Simulation summary

[PET-OMat-S (machine-learned potential)] Na2SnAs2 in P-3m1: heat of formation = -0.14 eV per atom
[BEEF-vdW] Ca2SrZr2O7 in I4/mmm: heat of formation = -3.25 eV per atom
[MACE-MPA-0 (machine-learned potential)] Ru2PtCuAl4 in C222: heat of formation = -0.63 eV per atom
[revTPSS] NaGeN in P63mc: heat of formation = -0.20 eV per atom
[DFT-LDA] K2MgZnF6 in Fm-3m: heat of formation = -3.15 eV per atom
[DFT-LDA] InAl4P3As2 in I-4m2: heat of formation = -0.50 eV per atom
[GGA-PBEsol] Cu2Sb-type MnGeAl in P4/nmm: heat of formation = -0.07 eV per atom
[rVV10] Sn2TiSe4S2 in C2/m: heat of formation = -0.60 eV per atom
[r²SCAN+SOC] Ag9Cu in P4/mmm: heat of formation = 0.03 eV per atom
[GGA-PBEsol] lanthanum yttriate in R-3: heat of formation = -3.55 eV per atom
[GGA-PBEsol] RbAuSe2O8 in P-1: heat of formation = -0.76 eV per atom
[GGA-PBEsol] IrAuIn2 in Pmmm: heat of formation = -0.05 eV per atom
[GGA-PBEsol] HfZrTiN3 in P3m1: heat of formation = -1.88 eV per atom
[DFT-LDA] BaTa2S6 in P-31m: heat of formation = -1.30 eV per atom
[GGA-PBEsol] nitratine (nitrate of soda) in R-3c: heat of formation = -1.06 eV per atom [lab value: formation enthalpy -468 kJ/mol, or -0.9701 eV/atom (298 K)]
[GGA-PBEsol] SrRu2BGe2 in P4/mmm: heat of formation = -0.46 eV per atom